DFT results

We ran DFT (LDA) on SrPtAl<sub>2</sub>(10-10) (R-3m) (9.9 Å slab) and found that its work function Φ is 2.7 eV. When a Re substitutional on Si in tetragonal YSi<sub>2</sub> (1-in-20 replacement) is calculated with DFT (LDA), the density of electronic states g(E) within roughly 0.4 eV on either side of the Fermi level is 0.463 states/eV per atom. When a Sb substitutional on vanadium in corundum-type V<sub>2</sub>O<sub>3</sub> (R-3c) (1-in-16 replacement) is calculated with DFT-PBEsol (remark: doubtful), the energy of substitution is 5.4 eV. When Ge3SiC (C2/m) is calculated with r2SCAN+SOC, the density of electronic states g(E) within roughly 0.4 eV on either side of the Fermi level is 0.063 states/eV per atom. We ran rVV10 on GeSiS<sub>3</sub> (P2<sub>1</sub>/c) and found that its effective mass of electrons is 0.55 m0. We ran BLYP on Mg<sub>2</sub>Sn<sub>2</sub>GeO<sub>8</sub> (C2) and found that its calculated electronic band gap is 2.8 eV. When Pt<sub>7</sub>Ag<sub>4</sub> (C2/m) is calculated with DFT-PBEsol (remark: without LO-TO splitting), the highest phonon wavenumber at q = 0 (without LO–TO splitting) is 203 cm-1. When a Lu substitutional on La in LaGa<sub>2</sub>Al<sub>2</sub> (I4/mmm) (1-in-9 replacement) is calculated with r2SCAN+SOC, the density of electronic states g(E) within roughly 0.4 eV on either side of the Fermi level is 0.418 states/eV per atom.